Calculated properties

We ran DFT (r2SCAN) on an O atom (bonded to 3 In and 1 Zn; 3.80 Å from the defect) at an O vacancy holding one H (charge -1; as H on metal; the missing O was bonded to 2 In and 1 Ga; nearest metals Ga at 1.7 Å, In at 1.8 Å, In at 2.2 Å, Ga at 3.3 Å and Zn at 3.5 Å) in InGaZnO4 quenched into the amorphous state at 3 K ps⁻¹ (remark: not checked against measurements; a learned potential made the glass; it may ionize in a larger cell; metals trap two of the electrons, and in HSE06 such forms are almost never as stable as charge +1; without the cell's charged background, about 0.2 eV higher per unit of positive charge; with the core hole its sign may differ) and found that its initial-state O 1s core-level binding energy shift relative to the O average in the defect-free film is -0.14 eV and its initial-state ΔBE(O 1s) vs. the same atom without the defect is -0.28 eV.